- low-density amorphous structure of InGaZnO$_{4}$ at 4.75 grams per cubic centimetre, O atom (bonded to 2 Ga and 1 Zn; 3.91 Å from the defect) at an O vacancy holding one H (charge -1; as H on metal; the missing O was bonded to 1 Ga and 3 Zn; nearest metals Ga at 1.7 Å, Zn at 1.8 Å, Zn at 2.1 Å, Ga at 3.7 Å and In at 3.7 Å): HSE06 on r2SCAN geometries (remark: such values missed their lab check; a learned potential made the glass; it may ionize in a larger cell; metals trap two of the electrons, and in HSE06 such forms are almost never as stable as charge +1) ¹⁷O quadrupole coupling constant (C_Q) -4.27 MHz